compound, symmetry, experiment, functional, remark, result
Ba2DyAg5S6, C2/m, -, DFT-r2SCAN, 4f levels left out, hull distance 0.0 meV per atom; theoretical density 5.96 g/cc
Zr2Cu3, P4/nmm, Zr2Cu3 (amorphous): Debye temperature = 230 K (calorimetric), DFT-r2SCAN, "metallic, and in good metals electrons carry most of the heat", bulk modulus divided by modulus of rigidity 2.65; longitudinal wave speed cL 5.04 km/s; S-wave velocity VS 2.52 km/s; average sound velocity 2.83 km/s; ΘD 334 K; minimal lattice thermal conductivity (k_min) 0.88 W/(m·K)
C10H18Cl2N2O4Zn, C2/c, -, r2SCAN+rVV10, -, m*_DOS (electrons) 1.6 m₀; effective DOS Nc (T = 300 K) 5.1e+19 per cm³; energy separation between the two lowest conduction bands 0.05 eV; mh* 3.2 m₀; mh* (DOS) 5.7 m₀; Nv at room temperature 3.5e+20 per cm³
Ti6AuZn, Pm-3, -, DFT-r2SCAN, -, Vzz at the Ti nucleus 3.76 ×10²¹ V/m²; electric field gradient asymmetry η at the titanium nucleus 0.56; Ti quadrupolar coupling magnitude 22.4 MHz; highest Ti NQR frequency 4.65 MHz; Vzz at the Zn nucleus -0.15 ×10²¹ V/m²; electric field gradient asymmetry η at the zinc nucleus 0.58